monoclinic As₂Se₃S (Cm) / r²SCAN+D3(BJ) / enthalpy of formation: -0.10 eV/atom